Simulation summary

compound  symmetry  system  theory  E(ε) − E(0) [meV per atom]  mean in-plane stress σ∥ (positive = tensile) [GPa]
2H-CuYO2  P6_3/mmc  -1.2% biaxial strain in the (10-10) plane  r²SCAN  3.949  -3.287